NbP (space group P-6m2); DFT-PBEsol; elastic constant C13 157.3 GPa; elastic constant C33 413.6 GPa; elastic constant C44 199.2 GPa; Poisson's ratio (Hill average) 0.248; longitudinal speed of sound in a polycrystal 7.384 km/s; transverse speed of sound in a polycrystal 4.272 km/s